Computed values

complex of WH2Br3 with AlH2Br formed when WHBr4 and AlH3 exchange ligands in the gas phase, multiplicity = 2 by ωB97X-V -> Al-Br distance (bond that the reaction forms) 2.27 Å, Al-Br Mayer bond order (bond that the reaction forms) 1.15